C13H12N2O2 [P-1, no. 2] / HSE06+D3 (remark: doubtful: a label or description may not fit the structure that was computed) / longest center-to-vertex distance in the C coordination polyhedron 1.515 angstrom
thiourea (CH4N2S) [Pnma, no. 62], P = 8 GPa / HSE06+D3 / longest center-to-vertex distance in the C coordination polyhedron 1.320 angstrom / volume change -26.60 %